Simulation summary

r2SCAN+rVV10 run on 180° wall with an (110) wall plane in the polar o-phase (Pca2_1) of Zr0.75Hf0.25O2, a twin that exchanges a and b, by the operation (b,-a,-c), cations ordered with one Hf in each 12-atom cell (remark: not checked against measurements) finished: polarization step across the wall, oxygen staying in its cation tetrahedron = 107.8 μC/cm2, interfacial expansion normal to the DW = 7 pm
harmonic transition-state theory on RPBE//rev-vdW-DF2 run on the reaction COH* → CO* + H* on Al/Co-terminated CoAl(110) finished: log10(k_1/s⁻¹), forward step, T = 200 °C = 4.7, log10(k_1/s⁻¹), forward step, T = 300 °C = 6.3, log10(k_1/s⁻¹), forward step, T = 400 °C = 7.3, log10 of the reverse rate coefficient in s⁻¹ per surface site at 300 °C, for unit coverages of the reacting species = -7.3
a collision-limit estimate on r2SCAN-D4//PBE0-D3(BJ) with Lindemann falloff run on gas-phase reaction Ti(CH3)Cl3 → TiCl3 + CH3 (remark: not checked against measurements) finished: log k upper limit (base 10, k in s⁻¹) at 300 °C and 100 Pa N2 = -3.2
one-shot HSE06 on r2SCAN+rVV10 orbitals and geometries run on freestanding (112)-oriented tetragonal ZrO2 (P42/nmc) thin film with a thickness of 8 cation layers, indexed with a = 3.6 Å, b = 3.6 Å, c = 5.2 Å, 3 × (O → 2 F) per 37 Å² surface cell on each side (remark: this method missed its lab check; it may have no barrier to the lower form; only metastable; the k-mesh can miss a band edge) finished: ionisation energy I from bulk E_v (mean of top and bottom faces) = 10.56 eV
RPBE-D3//r2SCAN+rVV10 run on MgCp2 adsorbed on Ge(100)-(2×1), with one Cl on each dimer atom, molecular adsorption, coverage 0.78 nm⁻² (remark: not checked against measurements; at best metastable, as a reacted form is lower in r2SCAN+rVV10) finished: electronic adsorption energy ΔE_ads, exothermic negative = -0.43 eV
B2GP-PLYP-D3(BJ)//ωB97X-D3(BJ) run on gas-phase dissociation AlCl2(OPh) → AlCl(OPh) + Cl (remark: not checked against measurements) finished: bond dissociation energy (BDE) at 0 K = 4.94 eV
HSE06 on r2SCAN geometries run on non-crystalline In-Ga oxide of metal composition In:Ga = 1:1, In atom (bonded to 6 O at 2.09 to 2.34 Å), quenched structure 3, no defects (remark: such values missed their lab check, which had only other elements; a learned potential made the glass) finished: indium-115 quadrupolar coupling C_Q = -209 MHz
RPBE//r2SCAN+rVV10 run on clean Si(001)-(2×1) with a top layer of Ge, neutral P atom on Si's site, 2.36 nm² surface cell (remark: r2SCAN+rVV10 missed its lab check; may include the trapping of the dopant's carrier) finished: ΔE_seg (L9 → L2), <0 favourable = -0.55 eV, E(layer 3, between dimer rows) − E(layer 9) = -0.10 eV, segregation energy from the ninth to the third atomic layer (under a dimer row), negative if favourable = -0.39 eV, energy change on moving the atom from the ninth to the fourth layer, between dimer rows = -0.12 eV, energy change on moving the atom from the ninth to the fourth layer, beneath a dimer row = -0.38 eV, layer-9-to-layer-6 segregation energy, negative values favour segregation = -0.12 eV
r2SCAN on HSE06 geometries run on low quartz (silica), B_Si, 0 charge state, S = 1/2, symmetry close to C1 finished: total spin population on the B atoms = 0.00 electrons, total spin population on the O atoms = 1.01 electrons, total spin population on the Si atoms = -0.01 electrons
DLPNO-CCSD(T)/CBS//B3LYP-D4 plus ωB97M-V/SMD solvation run on the aqueous cleavage of the Ga-P bond of Ga(OH)2(H2O)-PH2 (a cluster model of GaP) by acid hydrolysis with H3O⁺, 1 further explicit water, etchant at 1 mol/L, hydrolysis (remark: this method missed its lab check; the change with temperature is unreliable; the metal has fewer neighbors than in many solids, so may react far more easily than its film; the metal may hold too few waters; with so few waters the separated reactants lie too high, so the etchant seems too reactive; ωB97M-V's barriers on metals are below measured ones) finished: log10(k_Eyring/s⁻¹) per bond at 80 °C with 1 mol/L etchant = 3.7, log10(k_Eyring/s⁻¹) per bond at 160 °C with 1 mol/L etchant = 5.5
r2SCAN+rVV10 run on bare ruthenium(0001), RuO4 adsorbed on a full inhibitor layer of HCOOH (bound by HCOOH → CHO2* + ½ H2; 7.6 per nm²), less one molecule per cell,, 1.57 nm² supercell (remark: the inhibitors move aside, over an unknown barrier) finished: shortest O–Ru distance between the molecule and the surface (O in the molecule, Ru in the surface) = 1.93 Å, height of the precursor's Ru relative to the undisturbed layer's topmost non-H atom = 0.7 Å, total Bader charge of the adsorbed molecule = -1.04 e
scalar-relativistic LDA run on pair of neutral Cl and Cs atoms in vacuum, lowest state found, impact parameter b = 0, vs. E_cm (remark: not checked against measurements) finished: closest-approach distance at 1 eV = 1.980 Å, closest-approach distance at 3 eV = 1.900 Å, closest-approach distance at 10 eV = 1.715 Å, closest-approach distance at 30 eV = 1.456 Å, closest-approach distance at 100 eV = 1.149 Å, closest-approach distance at 300 eV = 0.855 Å
HSE06-D3(BJ)//r2SCAN+rVV10 run on hydroxylated anatase TiO2(001), with 4.7 terminal OH per nm², reaction O-H* + SiCl4 → O-SiCl3* + HCl (first ligand exchange), 1.28 nm² cell (remark: r2SCAN+rVV10 missed its lab check on barriers; a lower path may exist; the saddle covers only part of the step) finished: TS energy vs. separated reactants = 0.14 eV, reverse reaction barrier relative to the adsorbed product state = 1.12 eV
TASK on r2SCAN geometries run on 3C-SiC (space group F-43m) doped with 3.0×10²¹ cm⁻³ Ge occupying 6.25% of the Si sites, non-SOC calculation, ordered array of neutral impurities, host at its undoped r2SCAN lattice constants (remark: the same calculation in HSE06 missed its lab check) finished: theoretical energy gap change due to doping, between the band edges of host character = 0.028 eV
ωB97M-V/C-PCM//B3LYP-D4 run on aqueous-phase H2O2/NH3 oxidation of the Si–Si bond in a Si(SiH3)2(OH)-SiH3 cluster representing silicon, 3 additional explicit water molecules, 1 M preassociated etchant, stepwise oxidation (remark: this method missed its lab check; the change with temperature is unreliable) finished: log₁₀(k_TST/s⁻¹) per bond (80 °C, [preassociated etchant] = 1 M) = 2.6
HSE06 + Boltzmann transport with a constant mean free path run on Y3Rh2Si3 (No. 63), r2SCAN-relaxed structure, a < b < c (remark: not checked against measurements) finished: relative resistivity change in a transverse magnetic field (orbital effect, averaged over three axes, B times mean free path of 100 T nm) = 1.8 %, relative resistivity change in a transverse magnetic field (orbital effect, averaged over three axes, B times mean free path of 1000 T nm) = 60 %, orbital contribution to the longitudinal magnetoresistance at Bλ = 100 T nm, averaged over x, y and z = 0.68 %, orbital contribution to the longitudinal magnetoresistance at Bλ = 1000 T nm, averaged over x, y and z = 12 %
r2SCAN molecular dynamics run on β-Si3N4(0001) with 6.0 F and 6.0 NH per nm², recoil ejection of H from the surface, one trajectory with 5.455 eV imparted along the outward normal to H lying 0.45 Å below the uppermost atom and held to the surface by 1 H-N bond, 1.50 nm² surface cell at 0 K finished: potential energy change at 1.8 fs = 2.14 eV, potential energy change at 4.46 fs = 4.26 eV, potential energy change at 10.15 fs = 5.02 eV, potential energy change at 16.85 fs = 5.06 eV, potential energy change at 24.91 fs = 5.06 eV, potential energy change at 33.11 fs = 5.06 eV
r2SCAN-D4//ωB97X-D3(BJ) run on gas-phase dissociative electron attachment e⁻ + VEtCl3 → VEtCl2⁻ (rearranged) + Cl (remark: not checked against measurements) finished: thermochemical threshold at 0 K = 1.89 eV
r2SCAN-D4//rev-vdW-DF2 run on solid Hf(C5Me5)(BH4)2Cl, P21/c molecular solid, 4 f.u. in each primitive cell, hypothetical packing borrowed from the analogous zirconium compound (remark: the same calculation in rev-vdW-DF2 missed its lab check on differences between like compounds) finished: E_sub (no ZPE or thermal corrections) = 91.0 kJ/mol, molar enthalpy of sublimation at T = 298 K, taken as the electronic sublimation energy minus 2RT = 86.0 kJ/mol, D4 London dispersion contribution to the sublimation energy (no vibrations) = 56.3 kJ/mol
PBEsol on HSE06 geometries run on C (Fd-3m), interstitial C, charge -1, spin 1/2, about C2v symmetry, nucleus: C with 4 C at 1.49 to 1.56 Å, 2.21 Å from the atom with the most spin, mean of 4 alike finished: isotropic HFCC for ¹³C = 32.0 MHz, ¹³C anisotropic hyperfine parameter b (A∥ = a + 2b) = 2.78 MHz, N↑ − N↓ in the atom's Voronoi cell = 0.026 electrons
r2SCAN ΔSCF on r2SCAN+rVV10 geometries run on hydroxyl-terminated α-Al2O3(0001) at a bridging OH coverage of 15.3 nm⁻², Cl atom (in Cl3Ti; bonded to Ti; accepting an H bond from O; Cl-Ti 2.34 Å) of the adsorbed product of the step O-H* + TiCl4 → O-TiCl3* + HCl, adsorbed at an areal density of 0.73/nm² (remark: not checked against measurements; the product may have lower forms) finished: ΔBE(Cl 2p3/2) vs. Cl bonded to Ti in TiCl4(g) = -4.00 eV, Cl 2p3/2 XPS shift due to initial-state effects, relative to Ti-bound Cl in TiCl4 vapor = -3.10 eV, final-state relaxation contribution to the Cl 2p3/2 chemical shift from chlorine bonded to titanium in the free TiCl4 molecule = -0.90 eV
rev-vdW-DF2 run on the reaction AlH(CH3)2Cl* + TiCl3* → Al(CH3)2Cl* + TiHCl3* on Al-terminated Al3Ti(110) (remark: this method puts whole depositions too far uphill; an adsorbate has partly split) finished: reaction energy relative to isolated adsorbed species, without coadsorbate interactions = -0.22 eV
DD-r2SCAN run on wurtzite gallium nitride, Au_i, energetically preferred configuration in each charge state (remark: not checked against measurements) finished: lowest eigenvalue of the elastic dipole tensor in charge state +1, with the Fermi level at the VBM (positive for lattice expansion) = 23.9 eV, P_2 (principal elastic dipole components ordered P_1 ≤ P_2 ≤ P_3, positive = expansive), q = +1, E_F = E_VBM = 27.6 eV, highest principal component of the elastic dipole tensor, P_max (charge state +1, Fermi level at the valence band maximum, positive for expansion of the host) = 37.5 eV
PBE0-D3(BJ)/SMD//B3LYP-D4 run on aqueous-phase Si–Cl bond scission in SiCl2(OH)-Cl by water (aided by HF), with 3 extra explicit water molecules and 1 M etchant, via an associative route (remark: this method missed its lab check) finished: Gibbs free energy of the reactant complex relative to the separated reactants at 25 °C = 19.1 kJ/mol, ΔG‡(TS1) vs. separated reactants (Si–O formation + H transfer, 25 °C) = 50.9 kJ/mol, ΔG for forming the first intermediate, an adduct, from the separate reactants at 25 °C = 31.2 kJ/mol, ΔG(TS2, 2 H transfers) vs. separated reactants at 25 °C = 31.2 kJ/mol, ΔG of the second intermediate vs. separated reactants (adduct, 25 °C) = 15.6 kJ/mol, ΔG(TS3, Si–Cl cleavage + H transfer) vs. separated reactants at 25 °C = 27.5 kJ/mol